{"formula": "MgPdIr2O6", "sg": "Cmmm, No. 65", "xc": "r2SCAN meta-GGA", "abs(CQ) for Ir [MHz]": 220, "max. NQR freq. (Ir) [MHz]": 124}